## GdOs2GeSi (space group I4mm)
r²SCAN results
unscreened plasma energy of free electrons: 4.52 eV
least unscreened plasma energy over polarisations: 3.98 eV
lowest plasmon: 19.40 eV
sunlight absorbed by an opaque piece: 50 %
daylight through a 10 nm film: 37 %
width of hyperbolic range: 0.00 eV

## Ti-Ga-Al compound TiGaAl4 (space group No. 36)
r²SCAN results
unscreened plasma energy of free electrons: 3.89 eV
least unscreened plasma energy over polarisations: 3.40 eV
lowest plasmon: 16.20 eV
plasmonic quality −ε1/ε2 at 633 nm: 0.06
sunlight absorbed by an opaque piece: 33 %
daylight through a 10 nm film: 12 %

## Ti2TaW6 (space group C2/m)
r²SCAN results
unscreened plasma energy of free electrons: 4.68 eV
least unscreened plasma energy over polarisations: 4.37 eV
lowest plasmon: 10.36 eV
plasmonic quality −ε1/ε2 at 633 nm: 0.07
sunlight absorbed by an opaque piece: 36 %
daylight through a 10 nm film: 19 %

## YPd4Au2 (space group I4/mmm)
r²SCAN results
unscreened plasma energy of free electrons: 4.21 eV
least unscreened plasma energy over polarisations: 3.94 eV
plasmonic quality −ε1/ε2 at 633 nm: 0.20
sunlight absorbed by an opaque piece: 39 %
daylight through a 10 nm film: 27 %
width of hyperbolic range: 0.00 eV

## Sc-Mg-Rh compound Sc2MgRh3 (space group No. 164)
r²SCAN results
unscreened plasma energy of free electrons: 4.68 eV
least unscreened plasma energy over polarisations: 4.41 eV
lowest plasmon: 10.39 eV
plasmonic quality −ε1/ε2 at 633 nm: 0.45
sunlight absorbed by an opaque piece: 39 %
daylight through a 10 nm film: 37 %

## Ti2Ni2GeSb (space group I-42d)
r²SCAN results
unscreened plasma energy of free electrons: 2.84 eV
least unscreened plasma energy over polarisations: 2.64 eV
lowest plasmon: 16.88 eV
sunlight absorbed by an opaque piece: 55 %
daylight through a 10 nm film: 19 %
width of hyperbolic range: 0.00 eV

## barium strontium rhodium germanide (BaSrRh2Ge2) (space group No. 99)
r2SCAN+rVV10 results
unscreened plasma energy of free electrons: 2.67 eV
least unscreened plasma energy over polarisations: 2.48 eV
lowest plasmon: 9.41 eV
plasmonic quality −ε1/ε2 at 633 nm: 0.11
sunlight absorbed by an opaque piece: 53 %
daylight through a 10 nm film: 42 %

## La2NiAg3 (space group Pmm2)
r²SCAN results
unscreened plasma energy of free electrons: 3.97 eV
least unscreened plasma energy over polarisations: 3.58 eV
lowest plasmon: 10.40 eV
plasmonic quality −ε1/ε2 at 633 nm: 0.40
sunlight absorbed by an opaque piece: 38 %
daylight through a 10 nm film: 32 %

## Mn-Cu compound MnCu3 (space group No. 221)
r²SCAN results
unscreened plasma energy of free electrons: 5.89 eV
lowest plasmon: 10.99 eV
sunlight absorbed by an opaque piece: 33 %
daylight through a 10 nm film: 24 %
mean interband ε2 from 800 to 2500 nm: 28

## scandium zirconium arsenide (Sc2ZrAs2) (space group No. 127)
r²SCAN results
unscreened plasma energy of free electrons: 2.44 eV
least unscreened plasma energy over polarisations: 2.20 eV
lowest plasmon: 17.79 eV
sunlight absorbed by an opaque piece: 53 %
daylight through a 10 nm film: 30 %
width of hyperbolic range: 0.00 eV

## parkerite-type Bi2Rh3S2
r²SCAN results
unscreened plasma energy of free electrons: 2.47 eV
least unscreened plasma energy over polarisations: 1.86 eV
lowest plasmon: 20.12 eV
sunlight absorbed by an opaque piece: 48 %
daylight through a 10 nm film: 23 %
width of hyperbolic range: 0.00 eV

## Ta-Nb-W compound Ta3Nb4W4 (space group No. 12)
r²SCAN results
unscreened plasma energy of free electrons: 6.19 eV
least unscreened plasma energy over polarisations: 6.08 eV
lowest plasmon: 14.58 eV
plasmonic quality −ε1/ε2 at 633 nm: 0.10
sunlight absorbed by an opaque piece: 33 %
daylight through a 10 nm film: 21 %

## Ca-Ag-Au compound Ca4Ag3Au (space group No. 25)
r²SCAN results
unscreened plasma energy of free electrons: 4.65 eV
least unscreened plasma energy over polarisations: 4.13 eV
plasmonic quality −ε1/ε2 at 633 nm: 0.87
sunlight absorbed by an opaque piece: 31 %
daylight through a 10 nm film: 41 %
mean interband ε2 from 800 to 2500 nm: 27

## C2NOSc4 (space group No. 119)
r²SCAN results
unscreened plasma energy of free electrons: 3.64 eV
least unscreened plasma energy over polarisations: 3.01 eV
lowest plasmon: 13.49 eV
sunlight absorbed by an opaque piece: 59 %
daylight through a 10 nm film: 51 %
width of hyperbolic range: 0.00 eV

## La-Rh-Pt compound La4Rh3Pt (space group No. 25)
r²SCAN results
unscreened plasma energy of free electrons: 3.57 eV
least unscreened plasma energy over polarisations: 3.37 eV
lowest plasmon: 11.08 eV
sunlight absorbed by an opaque piece: 43 %
daylight through a 10 nm film: 18 %
width of hyperbolic range: 0.00 eV

## Sr-Mg-Ni-Ga compound SrMgNiGa (space group No. 160)
r²SCAN results
unscreened plasma energy of free electrons: 4.43 eV
least unscreened plasma energy over polarisations: 2.00 eV
lowest plasmon: 3.07 eV
width of clear window above plasmon: 0.00 eV
plasmonic quality −ε1/ε2 at 633 nm: 0.21
sunlight absorbed by an opaque piece: 38 %

## Rh-Zn compound RhZn2 (space group No. 141)
r²SCAN results
unscreened plasma energy of free electrons: 4.34 eV
least unscreened plasma energy over polarisations: 2.97 eV
lowest plasmon: 15.21 eV
plasmonic quality −ε1/ε2 at 633 nm: 0.26
sunlight absorbed by an opaque piece: 43 %
daylight through a 10 nm film: 34 %

## Sc-Pt-Au-In compound Sc3PtAuIn3 (space group No. 174)
r²SCAN results
unscreened plasma energy of free electrons: 4.13 eV
least unscreened plasma energy over polarisations: 2.98 eV
lowest plasmon: 12.54 eV
plasmonic quality −ε1/ε2 at 633 nm: 0.22
sunlight absorbed by an opaque piece: 39 %
daylight through a 10 nm film: 25 %

## Ca-Mg-Rh compound Ca4MgRh (space group No. 15)
r²SCAN results
unscreened plasma energy of free electrons: 3.10 eV
least unscreened plasma energy over polarisations: 3.00 eV
lowest plasmon: 9.39 eV
plasmonic quality −ε1/ε2 at 633 nm: 1.1
sunlight absorbed by an opaque piece: 33 %
daylight through a 10 nm film: 50 %

## Nb-V-Ru compound Nb6VRu5 (space group No. 65)
r²SCAN results
unscreened plasma energy of free electrons: 3.74 eV
least unscreened plasma energy over polarisations: 3.08 eV
lowest plasmon: 10.71 eV
sunlight absorbed by an opaque piece: 37 %
daylight through a 10 nm film: 12 %
width of hyperbolic range: 0.00 eV

## MgAu7Ga2Bi2 (space group C2/m)
r²SCAN results
unscreened plasma energy of free electrons: 5.85 eV
least unscreened plasma energy over polarisations: 3.93 eV
lowest plasmon: 9.84 eV
plasmonic quality −ε1/ε2 at 633 nm: 1.3
sunlight absorbed by an opaque piece: 20 %
daylight through a 10 nm film: 23 %

## silver gold oxide (Ag4AuO4) (space group No. 87)
r²SCAN results
unscreened plasma energy of free electrons: 2.42 eV
least unscreened plasma energy over polarisations: 1.43 eV
lowest plasmon: 1.27 eV
width of clear window above plasmon: 0.22 eV
sunlight absorbed by an opaque piece: 69 %
daylight through a 10 nm film: 58 %

## Sr-Pd-Ag compound Sr7Pd2Ag2 (space group No. 44)
r²SCAN results
unscreened plasma energy of free electrons: 2.67 eV
least unscreened plasma energy over polarisations: 2.58 eV
lowest plasmon: 6.42 eV
plasmonic quality −ε1/ε2 at 633 nm: 0.96
sunlight absorbed by an opaque piece: 39 %
daylight through a 10 nm film: 52 %

## Zr-Al compound Zr2Al3 (space group No. 43)
r²SCAN results
unscreened plasma energy of free electrons: 3.17 eV
least unscreened plasma energy over polarisations: 2.50 eV
lowest plasmon: 16.34 eV
sunlight absorbed by an opaque piece: 47 %
daylight through a 10 nm film: 24 %
width of hyperbolic range: 0.00 eV

## Ca2Ni5Si4 (space group Fmmm)
r²SCAN results
unscreened plasma energy of free electrons: 3.58 eV
least unscreened plasma energy over polarisations: 3.10 eV
lowest plasmon: 16.82 eV
plasmonic quality −ε1/ε2 at 633 nm: 0.20
sunlight absorbed by an opaque piece: 45 %
daylight through a 10 nm film: 40 %

## strontium palladium silicide (Sr2Pd5Si3) (space group No. 72)
r²SCAN results
unscreened plasma energy of free electrons: 3.14 eV
least unscreened plasma energy over polarisations: 2.37 eV
lowest plasmon: 12.27 eV
plasmonic quality −ε1/ε2 at 633 nm: 0.88
sunlight absorbed by an opaque piece: 36 %
daylight through a 10 nm film: 41 %

## Mn-Co-Ir-Ga compound MnCoIrGa (space group No. 216)
r²SCAN results
unscreened plasma energy of free electrons: 3.96 eV
lowest plasmon: 15.43 eV
sunlight absorbed by an opaque piece: 47 %
daylight through a 10 nm film: 19 %
mean interband ε2 from 800 to 2500 nm: 21

## BaAu2Bi2 (space group P21/m)
r2SCAN+rVV10 results
unscreened plasma energy of free electrons: 3.64 eV
least unscreened plasma energy over polarisations: 1.68 eV
lowest plasmon: 10.73 eV
sunlight absorbed by an opaque piece: 46 %
daylight through a 10 nm film: 27 %
width of hyperbolic range: 0.00 eV

## CCaNNi (space group No. 129)
r²SCAN results
unscreened plasma energy of free electrons: 3.14 eV
least unscreened plasma energy over polarisations: 2.60 eV
lowest plasmon: 14.11 eV
sunlight absorbed by an opaque piece: 57 %
daylight through a 10 nm film: 47 %
width of hyperbolic range: 0.00 eV

## BaAu2Sn4 (space group P42/mnm)
r²SCAN results
unscreened plasma energy of free electrons: 4.66 eV
least unscreened plasma energy over polarisations: 4.17 eV
lowest plasmon: 11.94 eV
plasmonic quality −ε1/ε2 at 633 nm: 0.51
sunlight absorbed by an opaque piece: 30 %
daylight through a 10 nm film: 17 %

## Pd-Cu-Au compound Pd3Cu2Au2 (space group No. 12)
r²SCAN results
unscreened plasma energy of free electrons: 5.38 eV
least unscreened plasma energy over polarisations: 5.10 eV
plasmonic quality −ε1/ε2 at 633 nm: 0.54
sunlight absorbed by an opaque piece: 33 %
daylight through a 10 nm film: 28 %
width of hyperbolic range: 0.00 eV

## radium cerium iridium oxide (Ra2CeIrO6) (space group No. 225)
r²SCAN results
unscreened plasma energy of free electrons: 1.83 eV
lowest plasmon: 0.71 eV
width of clear window above plasmon: 0.46 eV
sunlight absorbed by an opaque piece: 80 %
daylight through a 10 nm film: 78 %
mean interband ε2 from 800 to 2500 nm: 1.3